Calculated properties

- monoclinic Gd3Cu2AgO6 (C2/m): MACE-MPA-0 (machine-learned potential) isotropic shear modulus μ (Hill approximation) 33.31 GPa, polycrystalline Young's modulus (Hill) 90.97 GPa, maximum phonon frequency at Γ (simulation cell) 603.6 cm-1, energy of mixing ΔE_mix (reference states: GdCuO2 and GdAgO2, both in space group R-3m) 13.35 meV atom⁻¹, isotropic Poisson ratio (VRH) 0.365, longitudinal sound velocity vl (polycrystalline) 4.878 km s⁻¹
- BaSrPtCl (P21/m): MACE-MPA-0 (machine-learned potential) isotropic shear modulus μ (Hill approximation) 11.07 GPa, polycrystalline Young's modulus (Hill) 28.85 GPa, isotropic Poisson ratio (VRH) 0.302, longitudinal sound velocity vl (polycrystalline) 2.554 km s⁻¹, polycrystalline shear wave velocity 1.359 km s⁻¹, elastic-constant Debye temperature TD 143.1 K
- trigonal Mg2Ir3Sb (P-3m1): PET-MAD-S 1.6 (machine-learned potential) isotropic shear modulus μ (Hill approximation) 84.04 GPa, polycrystalline Young's modulus (Hill) 213.7 GPa, single-crystal elastic constant C11 278.7 GPa, single-crystal elastic constant C12 98.90 GPa, single-crystal elastic constant C13 85.99 GPa, single-crystal elastic constant C33 302.4 GPa
- monoclinic HfZr2N (C2): PET-OMat-S (machine-learned potential) isotropic shear modulus μ (Hill approximation) 69.14 GPa, polycrystalline Young's modulus (Hill) 178.0 GPa, maximum phonon frequency at Γ (simulation cell) 508.3 cm-1, energy of mixing ΔE_mix (reference states: Hf3N and Zr3N, both in space group P6322) -1.513 meV atom⁻¹, isotropic Poisson ratio (VRH) 0.287, longitudinal sound velocity vl (polycrystalline) 5.176 km s⁻¹